Simulation summary

MACE-MPA-0 (machine-learned potential) run on Sn3La6O2 [#139], +1.6% biaxial strain in the (001) plane finished: energy relative to the unstrained structure = 4.431 meV atom⁻¹, mean in-plane stress (negative in compression) = 1.483 GPa
r2SCAN+rVV10 run on CaCoIn [Pnma] (remark: doubtful: a missing or small moment may come from starting with too little spin, or none) finished: D(E) averaged from about 0.4 eV below to about 0.4 eV above EF = 0.964 states/eV per atom
r2SCAN run on MoAu5 [P-62m] finished: shear sound speed (polycrystalline) = 1.579 km/s, Debye temperature from elastic constants = 205.5 K
EV93 run on TlRhTaLi [#216] finished: calculated smallest valence-to-conduction band gap at the same k-point = 1.347 eV